Simulation summary

Formula & System & Functional & Remark & Result \\
\hline
free-standing HfO2 slab (parent phase: monoclinic P21/c, orientation: (-111), cation layers: 6) & 2 H2O per face per 44 Å² cell, 2 La_Hf and 1 O vacancy, surface-layer dopants & LDA on r²SCAN+rVV10 geometries & not checked against measurements; includes a lasting rearrangement of the host & La dopant formation energy with hexagonal La2O3 as source and monoclinic HfO2 as sink -0.233 eV per La \\
freestanding anatase (I41/amd) TiO2 (101) slab with 6 cation layers & 2×1 cell, bare, 1 La on Ti sites and 1 F on O sites per 39 Å² cell, dopants in the second cation layer & one-shot HSE06 on r²SCAN+rVV10 orbitals and geometries & not checked against measurements & solution energy (taking up hexagonal La2O3 and HF and giving off rutile TiO2 and H2O) 0.707 eV per La \\